{"formula": "Sr2YAgSe4", "sg": "P2/m", "xc": "hybrid DFT (HSE06)", "mean distance from Sr to its 6 nearest neighbours [Å]": 3.094}
{"formula": "SrCaAuP", "sg": "Cm", "xc": "hybrid DFT (HSE06)", "mean distance from Sr to its 6 nearest neighbours [Å]": 3.138, "mean distance from Ca to its 6 nearest neighbours [Å]": 3.119}
{"formula": "Sr3Mg2As4", "sg": "C2/m", "xc": "DFT (r2SCAN)", "mean distance from Sr to its 6 nearest neighbours [Å]": 3.254}
{"formula": "Ba2SrSnTe4", "sg": "Amm2", "xc": "hybrid DFT (HSE06)", "mean distance from Sr to its 6 nearest neighbours [Å]": 3.426}